## tetragonal MoRh₂Cu in I4/mmm
DFT (r2SCAN) results
stiffness matrix element C33: 382.5 GPa
stiffness matrix element C44: 131.0 GPa
Poisson's ratio (Voigt–Reuss–Hill average): 0.321
polycrystalline longitudinal sound velocity: 6.030 km/s
transverse acoustic velocity v_T in polycrystalline form: 3.099 km/s
Debye temperature from elastic constants: 432.8 K

## tetragonal Zr₂FePt₉ in P4/mmm, substitutional W on the Zr site (W(Zr)), 1 in every 4 substituted
PBEsol+DMFT results
remark: not the ground state
maximum PM-phase persistent d-shell moment: 3.055 Bohr magnetons
largest unscreened (instantaneous) d-shell local moment: 3.156 Bohr magnetons

## tetragonal Mg₄HfAg₅ in P4/mmm
SevenNet-l3i5 (machine-learned potential) results
stiffness matrix element C44: 30.29 GPa
Poisson's ratio (Voigt–Reuss–Hill average): 0.387
polycrystalline longitudinal sound velocity: 3.676 km/s
transverse acoustic velocity v_T in polycrystalline form: 1.580 km/s
Debye temperature from elastic constants: 200.2 K

## cubic TaMo₂ in Fd-3m
r²SCAN+SOC results
formation energy per atom: 0.04 eV per atom

## monoclinic ZnInGa in C2/m
DFT-PBEsol results
formation energy per atom: 0.04 eV per atom

## RbK3Na2Li2Te4 in Fmm2
SCAN results
remark: doubtful
directionally averaged hole effective mass (harmonic mean): 0.778 m_e

## monoclinic ScIn₆AlN₈ in C2/m, neutral missing N atom (V(N)) (site 3 of 4), 32 atoms per supercell, pure elements as reference
MACE-MPA-0 (machine-learned potential) results
ΔE_f: 1.93 eV

## tetragonal InAl₂NP₂ in I-4m2
DFT (r2SCAN) results
electron effective mass m*: 0.13 m_e

## trigonal PdNiAuIn₂(11-20) slab in P3m1, 6.5 Å thick film
DFT (r2SCAN) results
average nearest-neighbour interatomic distance: 2.639 Å
film thickness t from the outermost nuclear positions: 4.611 Å
shortest interatomic distance: 2.510 Å

## La2Au4Al3Si in P-4m2, Pt substituting for Au (site 1 of 3), 1 in 16
WC results
remark: doubtful: it includes the strain energy of another functional's geometry
substitution energy E_sub: -0.64 eV

## cubic Zr₃Pt in Pm-3n
r²SCAN-L results
formation energy per atom: -0.54 eV per atom

## tetragonal RuNi₂Cu₂Al₅(110) slab in P4/mmm, 8.4 Å thick film
DFT (r2SCAN) results
specific surface energy: 1.64 J/m2

## Hf3NiGe2 in Pnma
hybrid DFT (HSE06) results
density of states within about 0.4 eV of the Fermi energy: 0.402 states/eV per atom

## tetragonal MgZr₂Sn(100) slab in I4/mmm, 8.6 Å thick film
DFT (r2SCAN) results
specific surface energy: 1.37 J/m2

## monoclinic Fr₃Y₂LuS₆ in C2/m
hybrid DFT (HSE06) results
formation energy per atom: -1.98 eV per atom

## monoclinic Li₂UTe₃ in C2/m
r²SCAN+SOC results
maximum local spin moment: 2.116 Bohr magnetons
largest orbital moment magnitude on any atom: 1.208 Bohr magnetons

## CaZn3Ga in I4mm, (100) surface, 8.3 Å film
hybrid DFT (HSE06) results
density of states within about 0.2 eV of the Fermi energy: 0.305 states/eV per atom

## orthorhombic TiNi₂CuAl₂ in Amm2
DFT (r2SCAN) results
lattice parameter a: 2.781 Å
length of lattice vector b: 4.221 Å
cell length c: 12.93 Å

## orthorhombic LaRh₂P₂ in Cmme, substitutional Hf on the La site (Hf(La)), 1 in every 6 substituted
hybrid DFT (HSE06) results
density of states within about 0.4 eV of the Fermi energy: 0.307 states/eV per atom

## tetragonal Ag₂Cu₃(101) slab in P4/nmm, 11.3 Å thick film
PET-OMAD-S (machine-learned potential) results
specific surface energy: 1.52 J/m2

## Nb4MoGe3 in I4/mcm
DFT-PBEsol results
min. optical phonon freq. at Γ (imag. as negative): 94.84 1/cm

## cubic LiLuNiGe(110) slab in F-43m, 8.7 Å thick film
DFT-PBEsol results
specific surface energy: 1.04 J/m2

## Co4SnSb12 in Im-3, neutral Sb vacancy, 34-atom cell
hybrid DFT (HSE06) results
density of states within about 0.4 eV of the Fermi energy: 0.141 states/eV per atom

## monoclinic La₃Ni₇Cu₂(100) slab in C2/m, 8.2 Å thick film
DFT (r2SCAN) results
work function φ: 3.36 eV